DFT results

crystal & functional & remark & result \\
\hline
amorphous Si90Ta10 oxynitride with 40% N & a learned potential & - & density 3.247 g/cm³; number density 76.380 atoms/nm³; mean coordination of the cations 4.097 \\
(ZnO)$_{0.71}$(HfO$_{2}$)$_{0.29}$ glass & r2SCAN+rVV10 & a learned potential made the glass & density 6.956 g/cm³; Young's modulus 105.461 GPa; mean coordination of the cations 4.709; mean bond length 2.024 Å; formation energy -2.340 eV/atom \\